Simulation summary

| compound | symmetry | system | functional | result |
|---|---|---|---|---|
| CaSn2O5 | P-1 | holes | r2SCAN+SOC | Seebeck coefficient at 900 K and a carrier concentration of 1e+18 cm⁻³ 845 uV/K; Seebeck coefficient at 900 K and a carrier concentration of 1e+19 cm⁻³ 646 uV/K; Seebeck coefficient at 900 K and a carrier concentration of 1e+20 cm⁻³ 448 uV/K; Seebeck coefficient at 900 K and a carrier concentration of 1e+21 cm⁻³ 250 uV/K |
| KCaBe2(BO3)2F | P-31c | electrons | r2SCAN+SOC | Seebeck coefficient at 300 K and a carrier concentration of 1e+18 cm⁻³ -425 uV/K; Seebeck coefficient at 300 K and a carrier concentration of 1e+19 cm⁻³ -232 uV/K; Seebeck coefficient at 300 K and a carrier concentration of 1e+20 cm⁻³ -80 uV/K |
| PdBr2 | C2/c | absolute temperature 300 K | r2SCAN+rVV10 | κ_L,a 0.80 W/(m K); phonon thermal conductivity along b 0.75 W/(m K); lattice thermal conductivity κ_l in the c direction 4.0 W/(m K) |
| Pb2ZrTiO6 | P4mm | - | r²SCAN | total intensity of the IR-active modes 14653 km/mol; highest polar longitudinal optical phonon frequency 830 cm^-1 |